Calculated properties

Al4 As1 Sb3 (P4̄3m, cubic), P interstitial (Pᵢ), ordered alloy
functional: DFT-HSE06
d_min(P–Al), q = +1: 2.26 Å
d_min(P–Al), q = -1: 2.31 Å